DFT results

- HfSiO4 with a crystalline W3Al metal gate: r²SCAN (remark: a learned potential made the glass) work function of the parted electrode 4.818 eV, unrelaxed work of separation 1.722 J/m²